DFT results

Crystal; Symmetry; Theory; Hole mass (along a) [m_e]; Hole mass (along c) [m_e]; Hole mass (along b) [m_e]
RbAgMgSe2; Cmme; r²SCAN+rVV10; 0.35; 1.2; 2.5